{"compound": "Si(110) with a chemisorbed hydrogen overlayer", "system": "band of the Si-H stretch of SiH bonded to three Si (2 modes per cell) at the reacting site before the step H* + H* → H2(g) (at two bonded surface atoms (Si-H and Si-H)), lateral cell size 1.3 nm²", "method": "rev-vdW-DF2", "ω_harm (intensity-weighted mean) [cm⁻¹]": 2070}
{"compound": "α-cristobalite SiO2(101) with 4.9 NH2 per nm²", "system": "band of the antisymmetric N-H stretch of weakly hydrogen-bonded NH2 bonded to Si (8 modes per cell), 1.6 nm² cell", "method": "DFT-PBEsol", "remark": "such values missed their lab check in r2SCAN+rVV10; one of several forms of this termination", "ω_harm (intensity-weighted mean) [cm⁻¹]": 3503}